Simulation summary

crystal; symmetry; case; theory; result; observed
VNiPt2; No. 59; (001) slab, spin-restricted; r²SCAN; work function 5.22 eV; -
KBiZn2Se4; P-3m1; -; HSE; theoretical band gap 1.98 eV; -
Zn2GaGeSiAs5; No. 20; -; r²SCAN+rVV10; "shear modulus 47 GPa; Young's modulus 116 GPa"; -
Rb3Gd2ScO6; No. 12; -; r²SCAN+rVV10; formation energy -2.94 eV per atom; -
Au2SiS3; No. 2; -; r²SCAN; "shear modulus 5 GPa; Young's modulus 12 GPa"; -
MoSb2O8; No. 4; -; r²SCAN; "density 5.99 g/cm³; energy above competing phases 24 meV/atom; cohesive energy 4.67 eV/atom"; -
TeS2; No. 164; -; optB86b-vdW; "density 4.36 g/cm³; energy above competing phases 26 meV/atom"; -
CuSc3O6; No. 73; -; r²SCAN; formation energy -2.98 eV per atom; -
SrLa2Ga2O7; I4/mmm; -; r²SCAN; formation energy -2.98 eV per atom; -
Rb2CuVTe2Se2; No. 43; -; r²SCAN+rVV10; volume 31.9 Å³ per atom; -
Gd7Cu16TaO32; No. 3; -; r²SCAN+U; bulk modulus 174 GPa; -
PbSnF4; No. 123; -; a fit to the RPA's screening (on r²SCAN's bands); inverse range of the screening 1.28 Å⁻¹; -
SiC2H4F4; No. 2; (010) slab; r²SCAN+rVV10; surface energy 0.09 J/m²; -
CdZn3Sn4N8; No. 81; -; r²SCAN; net magnetic moment 0.00 μB per atom; -
Na2Mo7N12; No. 8; -; r²SCAN; theoretical band gap 0.00 eV; -
BaPbAlTaO6; No. 216; (110) slab; r²SCAN; surface energy 1.09 J/m²; -
Ca5Ag2Bi; No. 140; -; r²SCAN; bulk modulus 33 GPa; -
ScAg3Hg2; No. 11; -; r²SCAN; volume 19.1 Å³ per atom; -
Mn3SnSb; No. 12; (20-1) slab; r²SCAN; work function 4.32 eV; -
Ca3Rh4Ge13; No. 223; -; r²SCAN; "density 6.67 g/cm³; energy above competing phases 89 meV/atom; cohesive energy 4.35 eV/atom; states at Fermi level 0.38 per eV per atom"; -
CuAlSi2N4; No. 7; -; r²SCAN; volume 9.9 Å³ per atom; -
Gd3Ga5O12 garnet; -; -; HSE; theoretical band gap 5.17 eV; band gap = 5.7 eV (garnet, 298 K)
NiTeSe; No. 31; -; r²SCAN+D4; "density 7.09 g/cm³; energy above competing phases 49 meV/atom; states at Fermi level 0.10 per eV per atom"; NiTeSe (kitkaite, P-3m1): density = 7.22 g/cm³ (measured specific gravity)
K2CuVSe4; Fddd; -; r²SCAN+rVV10; bulk modulus 24 GPa; -